According to r2SCAN meta-GGA, Cl added to a regular C-C bond near the SiO2/4H-SiC polar-face interface (model 4) (in the 4H-SiC, 1.1 Å away from interface 1 with SiO2, Si face (0001)) (remark: one site in one model; the defect moves or rebonds away from this site; the passivant doesn't stay bonded at the defect; not checked against measurements) has a detachment energy of chlorine as a free atom, with the charge state staying at +1 of 2.52 eV.
According to LAK on r2SCAN geometries, an O atom (bonded to 1 In and 2 Ga; 2.85 Å from the defect) at interstitial H (charge -1; as H on metal; nearest metals Ga at 1.6 Å, Ga at 2.9 Å, In at 3.4 Å, In at 3.4 Å and Ga at 3.5 Å) in In-Ga-O in the amorphous phase (In:Ga at. ratio 1:5) (remark: such values missed their lab check; a learned potential made the glass; usually not the lowest form at this charge) has a ¹⁷O NMR quadrupolar coupling parameter C_Q of 5.00 MHz.
At the harmonic transition-state theory on rev-vdW-DF2 level, I transfer from adsorbed SiH2I2 to the surface, leaving adsorbed SiH2I, on Si-terminated C54-TiSi2(111) already bearing 3.7 N(CH3)2 per square nanometer (in-plane cell area 1.36 nm²) (remark: this method missed its lab check on clean surfaces' barriers; the layer rearranges into a higher form than its reference, and a lower one may exist; any barrier to entering the layer is left out) shows a log10 of the reactive uptake coefficient at 300 °C, excluding site blocking by the layer of -6.5.
At the ωB97X-D3(BJ) level, the gas-phase abstraction NbH3Cp2 + NH2 → NbH2Cp2 + NH3 shows an entropy change of the reaction at 298 K and 1 bar of 6.9 J/(mol K) and a change in zero-point energy on reaction of 14.0 kJ mol⁻¹.
According to r2SCAN+rVV10, a C atom (bonded to 3 H and C; one of 4 alike) of intact adsorbed Hf(NEtMe)4 on adsorbate-free W(110) (coverage = 0.67/nm2) has a d(C–H) of 1.09 angstrom, a C–C bond length of 1.53 angstrom and a vertical position with respect to the top non-H surface atom prior to adsorption of 4.5 angstrom.
At the CCSD(T)//ωB97X-D3(BJ) level, the formation of VO(SiCl3)Cl2 from VOCl3 and SiCl2 via gas-phase insertion (remark: the same calculation in ωB97M-V missed its lab check on activation energies; part of the path wasn't followed, so the barrier may be higher; its basis overbinds saddles with such heavy atoms, so the barrier is probably too low) shows a relative enthalpy ΔH of the singlet TS at 298 K (separated reactants as zero) of 3.3 kJ mol⁻¹.
At the HSE06-D3(BJ)//r2SCAN+rVV10 with a ωB97M-V cluster correction level, the etch step (*N)2(*NH)SiF + CH3F(g) → (*N)2SiF2 + *NH(CH3) (CH3F breaking the Si-N back bond (to *NH)) on β-Si3N4(0001) slab covered with 6.0 F/nm² and 6.0 NH/nm² (simulation cell of 1.50 nm²) (remark: not checked against measurements; the path runs on past a lower adduct) shows an E(product) − E(separated reactants) of 2.03 eV.
At the LAK ΔSCF on r2SCAN geometries level, an O atom (of a hydroxyl; neighbours Ga at 1.90 Å (which has 4 O), In at 2.22 Å (6 O), In at 2.47 Å (6 O); H at 1.038 Å; 1.04 Å from the defect) at interstitial H (charge -1; as a hydroxyl; nearest metals Ga at 2.3 Å, Ga at 2.4 Å, In at 2.8 Å, In at 2.8 Å and Zn at 2.9 Å) in a-InGaZnO (In:Ga:Zn = 1:1:2) (remark: a learned potential made the glass; it may ionize in a larger cell; metals trap two of the electrons, and in HSE06 such forms are almost never as stable as charge +1; includes a lasting rearrangement of the glass; without the cell's charged background, about 0.2 eV higher per unit of positive charge) shows an O 1s BE shift vs. mean O BE of the defect-free film of 1.41 eV.
At the r2SCAN+rVV10 on r2SCAN geometries level, (111) cleavage through a layer of substitutional Mo on Co sites in CoSi2 (No. 225) (fluorite prototype, 2.05 Mo/nm² or 1 per 4 primitive cells in the plane, uncharged cell, cleavage between planes with d = 1.53 Å, Si outermost on both fracture surfaces) (remark: not checked against measurements) shows a rigid ΔW_sep per Mo atom (doped minus pure crystal) of -0.38 eV, a critical stress σc for rigid cleavage, estimated at the r²SCAN peak-stress opening of 30.0 GPa and a relative change in maximum cleavage stress with respect to the pristine crystal, estimated at the separation where the r²SCAN traction peaks of -5.7 %.
According to r2SCAN meta-GGA, La migration by the vacancy mechanism in ZrB2 (P6/mmm) (on Zr's site, paired with a vacancy of Zr) (remark: this method missed its lab check; may not be converged with the cell's size) has a diffusion activation energy at constant vacancy concentration of 5.78 eV.
According to r2SCAN ΔSCF on r2SCAN+rVV10 geometries, a surface Cu atom (bonded to O, and to Cl of the adsorbate; 0.6 Å below the adsorbate-free surface's top heavy atom) beside reacted SiH2Cl2 (split into ClH2Si (on Cu and O) and Cl (on Cu)) on Cu2O(111) (clean surface) (coverage = 0.81/nm2) (remark: its lab check passed, but had no case like this; another termination may be more stable; the surface is metastable, as it has a lower form; includes a rearrangement of the slab; its calibration, in a metal, may not carry over; other products may be lower; less sure for a transition metal in a compound) has a Cu 2p3/2 core-level binding energy (CLBE, from the surface's pre-adsorption vacuum level, aligned to one measured peak) of 937.74 eV.
At the r2SCAN meta-GGA level, t-phase Hf0.5Zr0.5O2 (space group P42/nmc) with 6.25 cation% Mg and 12.5 cation% Ta (unstressed, disorder represented by a single Hf13Zr13Ta4Mg2O64 quasirandom cell) (remark: the same calculation in r2SCAN+rVV10 missed its lab check; the tetragonal cell is distorted, and is tetragonal only on average) shows a mean static relative permittivity at constant strain of 60.8, a lowest principal static dielectric constant at constant strain of 19.5, a middle principal static relative permittivity at fixed strain of 54.3 and a largest principal low-frequency dielectric constant, clamped (fixed strain) of 108.7.
According to r2SCAN+rVV10//rev-vdW-DF2, the reaction BH3* → BH2* + H* on Mo(321) precovered with 1.8 acac per nm² (1.67 nm² cell, acac: acetylacetonate) (remark: the same calculation in rev-vdW-DF2 missed its lab check on clean surfaces' barriers; the layer has a lower arrangement that the search missed; the clean surface's cell may differ in width) has a ΔEa,app (covered − clean), with gas-phase reference states of -0.15 eV.
At the PBEsol with a finer k-mesh on r2SCAN+rVV10 geometries level, a wurtzite Al0.67Sc0.33N(0001) capacitor with short-circuited Mo(110) electrodes (8 cation planes thick, ordered alloy with zigzag chains of the rarer cation, bcc Mo strained to fit the film, abrupt single-domain model, with 1/3 N removed for each outermost cation at its top interface, at the top electrode) (remark: the same calculation in r2SCAN+rVV10 missed its lab check; includes any change in the interface's bonding) shows a ΔφBn on switching P from pointing toward the electrode to pointing away from it of -0.16 eV.
At the r2SCAN+rVV10 level, the etch step SOCl2(g) → Cl (on 4 Sr) + SOCl (on 1 O and 3 Sr), with the surface's Ti-O, Sr-O, Sr-O and Sr-O parted (SOCl2 breaking its S-Cl bond) on bare tetragonal SrTiO3(001), SrO-ended (1.21 nm² cell) (remark: not checked against measurements; a higher saddle may lie on the way; a lower path may exist; the path starts from an adduct; the saddle covers only a later part of the step; the saddle covers only part of the step; the saddle may be that of another motion) shows a reverse barrier of 1.05 eV.
At the rev-vdW-DF2 level, an ordered monolayer of the phosphonic acid C10H6F17O3P (R-PO(OH)2 → RPO3H* + H*, R = 1H,1H,2H,2H-perfluorodecyl, H* on a surface anion) on uncoated beta-Ga2O3(010) (2.91 molecules/nm², 2 per cell) (remark: protons moved, so the layer isn't quite the equation's product; includes a rearrangement of the surface) shows a number of gauche defects in the tails of 0 per cell, an avg. no. of bonds to substrate of 2.5 per molecule and a mean molecule–substrate oxygen–gallium bond distance of 2.00 angstrom.